Simulation summary

When a hydrogen–vacancy defect pair (H_{i}–V_{Si}) in α-quartz silicon(IV) oxide (space group P3221) (m = 1 μB (q = 0) and 0 μB (q = -1), metastable geometry for q = 0 and -1) is calculated with HISS (remark: such values missed their lab check), the reorganisation energy λ for q = 0, starting at the q = -1 equilibrium geometry is 1.70 eV, the Huang–Rhys S of the final charge state 0 after a vertical transition at the geometry of charge state -1 is 44, the effective harmonic phonon energy of the q = 0 potential energy curve in the 0/-1 configuration coordinate diagram is 33 meV, the reorganisation energy λ for q = -1, starting at the q = 0 equilibrium geometry is 1.65 eV, the Huang–Rhys S of the final charge state -1 after a vertical transition at the geometry of charge state 0 is 37 and the effective harmonic phonon energy of the q = -1 potential energy curve in the 0/-1 configuration coordinate diagram is 38 meV.

We ran HISS on a titanium-on-zirconium substitution (TiZr) in monoclinic zirconium(IV) oxide (total magnetic moment 1 μB for q = +1 and 0 μB for q = 0) (remark: the same atoms are lower as another defect; from an extrapolated curve; such values missed their lab check) and found that its reorganisation energy λ for q = +1, starting at the q = 0 equilibrium geometry is 1.46 eV and its Huang–Rhys S of the final charge state +1 after a vertical transition at the geometry of charge state 0 is 35.

When N on O's site next to interstitial H in InGaZnO4 (space group P2/m) (with its cations ordered, on the O site with 2 Ga + 2 Zn neighbours at a mean 2.03 Å, net spin 1 μB at charge +1 and 0 μB at charge 0, in a metastable form at charge 0) is calculated with DFT-HSE06 (remark: one charge is never the lowest (negative U); the pair isn't bound at some charges; such values missed their lab check), the reorganisation energy λ for q = +1, starting at the q = 0 equilibrium geometry is 1.06 eV, the Huang–Rhys S of the final charge state +1 after a vertical transition at the geometry of charge state 0 is 40, the effective harmonic phonon energy of the q = +1 potential energy curve in the +1/0 configuration coordinate diagram is 22 meV, the reorganisation energy λ for q = 0, starting at the q = +1 equilibrium geometry is 1.33 eV, the Huang–Rhys S of the final charge state 0 after a vertical transition at the geometry of charge state +1 is 44 and the effective harmonic phonon energy of the q = 0 potential energy curve in the +1/0 configuration coordinate diagram is 27 meV.

We ran HISS on Ca on Ga's site next to P on N's site in wurtzite GaN (space group P63mc) (net spin 0 μB at charge +1 and 1 μB at charge 0, in a metastable form at charge 0) (remark: a lower electronic state was found; such values missed their lab check) and found that its reorganisation energy λ for q = +1, starting at the q = 0 equilibrium geometry is 2.02 eV and its reorganisation energy λ for q = 0, starting at the q = +1 equilibrium geometry is 2.53 eV.

When a vacancy–beryllium defect pair (VC–BeC) in cubic diamond (carbon) (total magnetic moment 0 μB for q = 0 and 1 μB for q = -1) is calculated with DD-r²SCAN (remark: such values missed their lab check), the reorganisation energy λ for q = 0, starting at the q = -1 equilibrium geometry is 0.30 eV, the Huang–Rhys S of the final charge state 0 after a vertical transition at the geometry of charge state -1 is 6.0, the effective harmonic phonon energy of the q = 0 potential energy curve in the 0/-1 configuration coordinate diagram is 50 meV, the reorganisation energy λ for q = -1, starting at the q = 0 equilibrium geometry is 0.24 eV, the Huang–Rhys S of the final charge state -1 after a vertical transition at the geometry of charge state 0 is 4.2 and the effective harmonic phonon energy of the q = -1 potential energy curve in the 0/-1 configuration coordinate diagram is 59 meV.

We ran DFT-r2SCAN on a phosphorus–germanium defect pair (PSi–GeSi) in beta-trisilicon tetranitride (spin state with total moment 1 μB for defect charge 0 and 0 μB for defect charge -1, metastable form of the defect at charge -1) (remark: one charge is never the lowest (negative U); such values missed their lab check) and found that its reorganisation energy λ for q = 0, starting at the q = -1 equilibrium geometry is 1.69 eV, its Huang–Rhys S of the final charge state 0 after a vertical transition at the geometry of charge state -1 is 43, its effective harmonic phonon energy of the q = 0 potential energy curve in the 0/-1 configuration coordinate diagram is 36 meV, its reorganisation energy λ for q = -1, starting at the q = 0 equilibrium geometry is 1.26 eV, its Huang–Rhys S of the final charge state -1 after a vertical transition at the geometry of charge state 0 is 31 and its effective harmonic phonon energy of the q = -1 potential energy curve in the 0/-1 configuration coordinate diagram is 36 meV.

When a substitutional oxygen dopant (OSi) in elemental silicon (total magnetic moment 0 μB for q = 0 and 1 μB for q = -1) is calculated with DFT-HSE06 (remark: it has rearranged away from the named sites; such values missed their lab check), the reorganisation energy λ for q = 0, starting at the q = -1 equilibrium geometry is 0.15 eV, the Huang–Rhys S of the final charge state 0 after a vertical transition at the geometry of charge state -1 is 10, the effective harmonic phonon energy of the q = 0 potential energy curve in the 0/-1 configuration coordinate diagram is 14 meV, the reorganisation energy λ for q = -1, starting at the q = 0 equilibrium geometry is 0.18 eV, the Huang–Rhys S of the final charge state -1 after a vertical transition at the geometry of charge state 0 is 11 and the effective harmonic phonon energy of the q = -1 potential energy curve in the 0/-1 configuration coordinate diagram is 16 meV.

We ran DFT-r2SCAN on Nb on Hf's site next to Si on Hf's site in monoclinic HfO2 (space group P21/c) (net spin 1 μB at charge -2 and 2 μB at charge -3) (remark: may be a broken-symmetry spin state; the pair isn't bound at some charges; such values missed their lab check) and found that its reorganisation energy λ for q = -2, starting at the q = -3 equilibrium geometry is 0.93 eV, its Huang–Rhys S of the final charge state -2 after a vertical transition at the geometry of charge state -3 is 17, its effective harmonic phonon energy of the q = -2 potential energy curve in the -2/-3 configuration coordinate diagram is 47 meV and its effective harmonic phonon energy of the q = -3 potential energy curve in the -2/-3 configuration coordinate diagram is 41 meV.

When C on O's site in HfZrO4 (space group Pc) (on the O site with 1 Hf + 2 Zr neighbours at a mean 2.11 Å, net spin 1 μB at charge +1 and 0 μB at charge 0, in a metastable form at charge +1) is calculated with DFT-r2SCAN (remark: one charge is never the lowest (negative U); such values missed their lab check), the reorganisation energy λ for q = +1, starting at the q = 0 equilibrium geometry is 1.06 eV, the Huang–Rhys S of the final charge state +1 after a vertical transition at the geometry of charge state 0 is 27, the effective harmonic phonon energy of the q = +1 potential energy curve in the +1/0 configuration coordinate diagram is 33 meV, the reorganisation energy λ for q = 0, starting at the q = +1 equilibrium geometry is 0.99 eV, the Huang–Rhys S of the final charge state 0 after a vertical transition at the geometry of charge state +1 is 26 and the effective harmonic phonon energy of the q = 0 potential energy curve in the +1/0 configuration coordinate diagram is 31 meV.

We ran HISS on a nitrogen-on-oxygen substitution (NO) in zircon (ZrSiO4) (spin state with total moment 1 μB for defect charge +2 and 0 μB for defect charge +1, metastable form of the defect at charge +2) (remark: one charge is never the lowest (negative U); the same atoms are lower as another defect; such values missed their lab check) and found that its reorganisation energy λ for q = +2, starting at the q = +1 equilibrium geometry is 1.51 eV, its Huang–Rhys S of the final charge state +2 after a vertical transition at the geometry of charge state +1 is 29, its effective harmonic phonon energy of the q = +2 potential energy curve in the +2/+1 configuration coordinate diagram is 47 meV, its reorganisation energy λ for q = +1, starting at the q = +2 equilibrium geometry is 1.57 eV, its Huang–Rhys S of the final charge state +1 after a vertical transition at the geometry of charge state +2 is 28 and its effective harmonic phonon energy of the q = +1 potential energy curve in the +2/+1 configuration coordinate diagram is 51 meV.

When C on O's site in wurtzite ZnO (space group P63mc) (net spin 3 μB at charge +1 and 2 μB at charge 0) is calculated with DFT-r2SCAN (remark: one charge is never the lowest (negative U); such values missed their lab check), the reorganisation energy λ for q = +1, starting at the q = 0 equilibrium geometry is 0.55 eV, the Huang–Rhys S of the final charge state +1 after a vertical transition at the geometry of charge state 0 is 21, the effective harmonic phonon energy of the q = +1 potential energy curve in the +1/0 configuration coordinate diagram is 19 meV, the reorganisation energy λ for q = 0, starting at the q = +1 equilibrium geometry is 0.61 eV, the Huang–Rhys S of the final charge state 0 after a vertical transition at the geometry of charge state +1 is 22 and the effective harmonic phonon energy of the q = 0 potential energy curve in the +1/0 configuration coordinate diagram is 22 meV.

When a boron-on-silicon substitution (BSi) in zircon-type hafnium(IV) silicate (total magnetic moment 2 μB for q = +1 and 1 μB for q = 0) is calculated with DD-r²SCAN (remark: the same atoms are lower as another defect; such values missed their lab check), the reorganisation energy λ for q = +1, starting at the q = 0 equilibrium geometry is 1.46 eV, the Huang–Rhys S of the final charge state +1 after a vertical transition at the geometry of charge state 0 is 33, the effective harmonic phonon energy of the q = +1 potential energy curve in the +1/0 configuration coordinate diagram is 38 meV, the reorganisation energy λ for q = 0, starting at the q = +1 equilibrium geometry is 1.58 eV, the Huang–Rhys S of the final charge state 0 after a vertical transition at the geometry of charge state +1 is 41 and the effective harmonic phonon energy of the q = 0 potential energy curve in the +1/0 configuration coordinate diagram is 33 meV.